Compound & Symmetry & experiment & Method & Result \\
\hline
Ir4CuIn4 & Imm2 & - & r2SCAN meta-GGA & bulk modulus 154 GPa \\
V2O5 (vanadium pentoxide) & Cm & V2O5 (Pmmn): band gap = 2.3 eV & HSE06 hybrid DFT & calculated E_g 1.47 eV \\
ScRhCu2 & P63mc & - & r2SCAN meta-GGA & crystal density 7.54 g cm⁻³; energy relative to competing phases 199 meV per atom; cohesive energy per atom 4.65 eV atom⁻¹; density of states at the Fermi level 0.45 per eV per atom \\
Fe3Sb2 & C2/m & - & r2SCAN+rVV10 & ΔE_f 0.23 eV atom⁻¹ \\
Fe2Pd6B & Fm-3m & - & r2SCAN meta-GGA & bulk modulus 178 GPa \\
YbSiN2 & P21/c & - & r2SCAN meta-GGA & rigidity modulus 38 GPa; modulus of elasticity in tension 103 GPa \\
Cs2AuBi & Cmcm & - & r2SCAN meta-GGA & cell volume per atom 44.6 Å^3/atom \\
Cr2GaN & P63/mmc & - & r2SCAN meta-GGA & cell volume per atom 11.6 Å^3/atom \\
NbFeGe & Pnma & - & r2SCAN meta-GGA & bulk modulus 174 GPa \\
Li2CdGe & P-3m1 & - & r2SCAN meta-GGA & crystal density 4.47 g cm⁻³; energy relative to competing phases -25 meV per atom; cohesive energy per atom 2.36 eV atom⁻¹; density of states at the Fermi level 0.07 per eV per atom \\
AgBiRuO4 & P-1 & - & r2SCAN+rVV10 & net spin moment 0.02 μB per atom \\
Be2AlP5 & I-4 & - & LAK & crystal density 2.41 g cm⁻³; energy relative to competing phases 88 meV per atom \\